{"formula": "lithium tellurite", "sg": "C2/c", "xc": "r²SCAN+rVV10", "average Bader charge of Li [e]": 0.90, "average Bader charge of Te [e]": 2.28, "average Bader charge of O [e]": -1.36}
{"formula": "Li4ZnN3H3", "sg": "Imm2", "xc": "r2SCAN meta-GGA", "formation enthalpy [eV atom⁻¹]": -0.53}